1. 3R-CaSi2 (No. 166): MACE-MPA-0 (machine-learned potential) C44 41.07 GPa, ν_VRH 0.242, longitudinal acoustic velocity (polycrystalline average) 7.373 km/s, aggregate shear-wave velocity VS 4.304 km/s, elastic-constant Debye temperature TD 507.3 K
2. rhombohedral SrAl2As2 (No. 166): SevenNet-l3i5 (machine-learned potential) C44 21.09 GPa, ν_VRH 0.294, longitudinal acoustic velocity (polycrystalline average) 4.751 km/s, aggregate shear-wave velocity VS 2.566 km/s, elastic-constant Debye temperature TD 289.7 K
3. tetragonal LaAgOSe (No. 129): SevenNet-l3i5 (machine-learned potential) C44 21.15 GPa, ν_VRH 0.322, longitudinal acoustic velocity (polycrystalline average) 3.829 km/s, aggregate shear-wave velocity VS 1.961 km/s, elastic-constant Debye temperature TD 239.3 K
4. InMgSb (R3m): PET-OMAD-S (machine-learned potential) C44 18.21 GPa, ν_VRH 0.346, longitudinal acoustic velocity (polycrystalline average) 3.193 km/s, aggregate shear-wave velocity VS 1.548 km/s, elastic-constant Debye temperature TD 173.0 K